DFT results

linear response in r2SCAN predicts that orthorhombic AgMg<sub>2</sub>B<sub>3</sub> (Cmcm, no. 63) has an electron-phonon mass enhancement parameter λ at the r2SCAN level of 0.40. r²SCAN predicts that trigonal Ti<sub>3</sub>Mg<sub>3</sub>O<sub>2</sub>N<sub>4</sub> (P-3m1, no. 164) has a density ρ of 4.43 g/cm³, an energy above the lowest-energy combination of other phases of 9 meV per atom, an atomisation energy per atom of 5.83 eV/atom and a Fermi-level density of states of 0.21 per eV per atom. r²SCAN predicts that Mo3Si2 (P4/mbm) has a formation energy of -0.26 eV/atom. r2SCAN+rVV10 predicts that scheelite-type sodium perrhenate has a maximum phonon frequency ω<sub>max</sub> at the Gamma point (no NAC) of 992 1/cm, a dominant Raman peak position (120–400 cm⁻¹ window) of 341 1/cm, a Raman efficiency of the most intense line between 120 and 400 cm⁻¹ of 109.5 10⁻⁹ per cm and steradian, a peak area of the strongest Raman mode in the 120–400 cm⁻¹ region normalized to the area of the entire spectrum of 12 % and a differential Raman cross-section per unit volume summed over all non-LO lines between 120 and 400 cm⁻¹ of 297.8 10⁻⁹ per cm and steradian. phonons at Γ and the response to a field (r2SCAN) gives Tl2ZnSiTe4 (I-42m) (temperature: 900, bands: hse06, carriers: holes, doping: 19) a zero-frequency dielectric constant ε(0) given to AMSET of 32.4 and a polar phonon effective energy ħω_eff of 8 meV. r2SCAN, Reuss's bound at 300 K predicts that cubic Bi<sub>4</sub>Au<sub>3</sub>Sm<sub>3</sub> (I-43d, no. 220) has a bulk modulus in the Reuss approximation at T = 300 K from the r2SCAN meta-GGA of 71.9 GPa. r²SCAN predicts that monoclinic Si<sub>7</sub>As<sub>5</sub> (P2/m, no. 10) has a shear elastic modulus of 21 GPa and an E-modulus of 51 GPa. r²SCAN gives orthorhombic AlBiBa<sub>2</sub>Te<sub>2</sub>Se<sub>3</sub> (Pnma, no. 62) a calculated energy gap of 2.04 eV. r²SCAN gives rhombohedral MgSc<sub>4</sub>B<sub>4</sub>ON<sub>2</sub> (R3m, no. 160) a calculated energy gap of 0.00 eV. r²SCAN predicts that Ti2VMoC4 (P63/mmc) has a formation energy of -0.69 eV/atom. r²SCAN gives monoclinic AlIn<sub>2</sub>Li<sub>2</sub>Ge<sub>2</sub>As (Cc, no. 9) a formation energy of -0.35 eV/atom. r²SCAN predicts that trigonal Ga<sub>4</sub>In<sub>2</sub>O<sub>9</sub> (P-3c1, no. 165) has a maximum directional lattice thermal conductivity at 300 K from the Boltzmann transport equation with r2SCAN of 8.68 W/mK. DD-RSH-CAM with spin-orbit coupling gives monoclinic Ra<sub>2</sub>SiO<sub>4</sub> (C2/m, no. 12) a calculated DD-RSH-CAM minimum direct gap minus fundamental gap of 0.18 eV. r2SCAN+U gives ZrWO4 (R-3m) a shear elastic modulus of 149 GPa and an E-modulus of 379 GPa. PBEsol, harmonic predicts that hexagonal ScTlS<sub>2</sub> (P6<sub>3</sub>/mmc, no. 194) has a minimum PBEsol ω<sub>opt</sub> at Γ (< 0 if imaginary) of 35 1/cm, an ω<sub>max</sub>(Γ) (PBEsol, no NAC) of 360 1/cm, a lowest phonon frequency at cell-doubling q-points (PBEsol, negative if imaginary) of 24 1/cm, a largest imaginary phonon frequency from PBEsol (shown as negative, 0 if none) of 0 1/cm, a maximum phonon frequency (PBEsol) of 360 1/cm and a PBEsol mean phonon frequency ⟨ω⟩ of 170 1/cm. r²SCAN predicts that tetragonal Ga<sub>2</sub>Zn<sub>2</sub>BaN<sub>4</sub> (P4<sub>2</sub>/m, no. 84) has a volume per atom of 13.1 Å³/atom. r²SCAN gives ζ-Nb<sub>4</sub>C<sub>3</sub> a net magnetization of 0.00 μB/atom. r²SCAN predicts that CdAsP (I212121) (temperature: 300) has a maximum directional lattice thermal conductivity at 300 K from the Boltzmann transport equation with r2SCAN of 5.59 W/mK, a r2SCAN-BTE orientationally averaged lattice thermal conductivity at 300 K in the isotopically pure limit of 4.28 W/mK, a four-phonon contribution to the total scattering rate of heat-carrying phonons at 300 K (BTE, r2SCAN) of 7.6 %, a r2SCAN BTE mean free path Λ<sub>50</sub> at 50% thermal conductivity accumulation at 300 K of 72.4 nm, a BTE-calculated LTC along the a axis at 300 K using r2SCAN of 3.83 W/mK and a lattice thermal conductivity along the b axis at 300 K (BTE, r2SCAN) of 3.29 W/mK. r2SCAN+rVV10 predicts that trigonal ordered Mg<sub>0.5</sub>Cd<sub>0.5</sub>I<sub>2</sub> (P-3m1, no. 164) has a density ρ of 5.08 g/cm³, an energy above the lowest-energy combination of other phases of 2 meV per atom and an atomisation energy per atom of 2.46 eV/atom. HSE gives trigonal Bi<sub>2</sub>AlCaLi (P3m1, no. 156) a formation energy of -0.53 eV/atom. r2SCANh gives orthorhombic ZrSrSeS<sub>2</sub> (Pnma, no. 62) an optical dielectric constant of 7.88, a minimum optical phonon frequency at q = 0 of 30 1/cm and a maximum zone-center phonon frequency with LO-TO splitting of 391 1/cm. r²SCAN gives the (116) tetragonal Sn<sub>6</sub>ZnMg<sub>5</sub>Sb<sub>12</sub> surface (I-4, no. 82) a γ<sub>surf</sub> of 0.52 J m-2. r²SCAN predicts that orthorhombic Ti<sub>6</sub>CsGe<sub>2</sub>Si<sub>4</sub>Te<sub>6</sub> (Fmmm, no. 69) has a net magnetization of 0.00 μB/atom. r²SCAN predicts that the (103) tetragonal AuCuZr<sub>2</sub>Hf<sub>2</sub> surface (P4/mmm, no. 123) has a workfunction of 3.99 eV. HSE predicts that monoclinic Nb<sub>4</sub>Sr<sub>3</sub>O<sub>8</sub>Te (P2<sub>1</sub>/m, no. 11) (temperature: 300) has a c-axis κ<sub>l</sub> at T = 300 K obtained by solving the BTE at the HSE06 level of 1.84 W/mK. HSE gives monoclinic TaAlZn<sub>2</sub>N<sub>4</sub> (Pc, no. 7) a volume per atom of 12.1 Å³/atom. r²SCAN predicts that orthorhombic VBiTeO<sub>6</sub> (P2<sub>1</sub>2<sub>1</sub>2, no. 18) has an ε<sub>∞</sub> (r2SCAN) of 4.74. r²SCAN gives tetragonal Y<sub>5</sub>CN<sub>4</sub> (I4/mmm, no. 139) a maximum on-site magnetic moment of 0.32 μ_B, a magnetic polarization J of 0.00 T, an abs(P(E<sub>F</sub>)) of 0.00 % and an energy by which FM order is favored over the best competing order of -7 meV per magnetic atom. r²SCAN gives cubic PdRb<sub>2</sub> (Fm-3m, no. 225) a volume per atom of 44.2 Å³/atom. r²SCAN predicts that orthorhombic CdCuTlTe<sub>2</sub> (Pnma, no. 62) has a bulk modulus B<sub>0</sub> of 32 GPa. HSE06+D3 gives BiSiSe3 (R-3) a net magnetization of 0.00 μB/atom. r2SCAN+rVV10 gives monoclinic Sn<sub>2</sub>PbGeTe<sub>4</sub> (Pm, no. 6) a volume per atom of 31.7 Å³/atom.